First-principles data

r2SCAN run on Al replacing Ru at the Σ7 (321) symmetric tilt boundary about [-111] in CsCl-type RuAl, segregation site: Ru, 1.4 Å from the GB plane, GB area per antisite atom 1.00 nm² (remark: not checked against measurements) finished: E_seg relative to a substitutional site in bulk RuAl (negative if bound) = -0.58 eV